Q: What does hybrid DFT (HSE06) give for RuSbAs (space group Pmn21)?
A: The calculated Eg is 0.8 eV.

Q: What does DFT (r2SCAN) give for Au3Ge (space group Pm-3m, #221)?
A: The average volume per atom is 18 A^3/atom.

Q: What does SCAN give for Hf2Cr3Mn (space group R-3m, #166)?
A: The density of electronic states g(E) within roughly 0.2 eV on either side of the Fermi level is 0.608 states/eV per atom.

Task: estimate the mBJ result for ScAgCr2O8 (space group I-4m2, #119).
Answer: hole conductivity effective mass (directional harmonic mean) 2.716 m_0

Q: What does DD-r²SCANH give for CdHgZn6Te8 (space group P3m1, #156)?
A: The calculated smallest valence-to-conduction band gap at the same k-point is 1.499 eV.

Q: What does DFT (r2SCAN) give for K2AsOF5 (space group I4mm)?
A: The frequency of the highest optical mode at Γ in the computed cell is 875.6 1/cm.

Q: What does hybrid DFT (HSE06) give for Hf10PbSi (space group C2/m, #12)?
A: The average volume per atom is 22 A^3/atom.

Q: What does hybrid DFT (HSE06) give for Cu2Ga2SO3 (space group Cm)?
A: The calculated smallest valence-to-conduction band gap at the same k-point is 1.461 eV.